Computed values

When an O atom (bonded to 2 Ga and 1 Zn; 3.04 Å from the defect) at interstitial H (charge -1; as H on metal; nearest metals Zn at 1.7 Å, Zn at 1.7 Å, In at 2.6 Å, Ga at 3.3 Å and Zn at 3.3 Å) in amorphous InGaZnO4 is calculated with HSE06 on r2SCAN geometries (remark: such values missed their lab check; a learned potential made the glass; usually not the lowest form at this charge), the nuclear quadrupole coupling constant C_Q of ¹⁷O is 5.62 MHz.